We ran PET-OMat-S (machine-learned potential) on In4SbAlAs5P [Cm] and found that its bulk modulus K is 45 GPa.
When trigonal ordered Mg$_{0.5}$Hg$_{0.5}$O [P3m1] is calculated with r2SCAN+D4 (remark: doubtful: the result may have an error that comes from the set-up or the analysis), the bulk modulus K is 192 GPa.
When orthorhombic Al$_2$GaBNSb$_3$ [Amm2] is calculated with SevenNet-0 (machine-learned potential), the bulk modulus K is 54 GPa.
We ran MACE-MPA-0 (machine-learned potential) on monoclinic ordered InP$_{0.25}$As$_{0.75}$ [Pc] and found that its bulk modulus K is 57 GPa.